Simulation summary

formula; system; functional; remark; net Al growth per cycle (200 °C) [atoms/nm²]; net Ru growth per cycle (200 °C) [atoms/nm²]; net Al growth per cycle (300 °C) [atoms/nm²]; net Ru growth per cycle (300 °C) [atoms/nm²]; net Al growth per cycle (400 °C) [atoms/nm²]; net Ru growth per cycle (400 °C) [atoms/nm²]
thermal ALD of RuAl on Al-terminated RuAl(100) from RuCp2, then AlH3(N(CH3)3); doses: 10 Pa for 2 s then 100 Pa for 10 s, with 5 s purges; a mean-field microkinetic model on rev-vdW-DF2 (worse than guessing on published processes); "this model missed its lab check; the model has no sink for the precursor's carbon, so any that stays limits growth; the cycles deposit an excess of the co-reactant's metal; the co-reactant alone keeps depositing its own metal"; 14; 0.0082; 2600; 0.044; 120000; 0.14